DFT results

We ran r2SCAN on V₃PN (Cmcm, orthorhombic) and found that its cell volume per atom is 11.0 Å3/atom.

When NaSi₂P₃ (Cmc2₁, orthorhombic) is calculated with r2SCAN, of the electrons alone, at long wavelengths, the refractive index anisotropy (Δn) is 0.213 and the refractive index is 3.000.

When MAX-phase Hf₂AlC is calculated with r2SCAN, the magnetic moment is 0.00 μB per atom.

When KBi₃O₆ (R3, rhombohedral) is calculated with r2SCANh, the theoretical lowest direct bandgap is 2.32 eV and the theoretical density is 7.53 g/cm^3.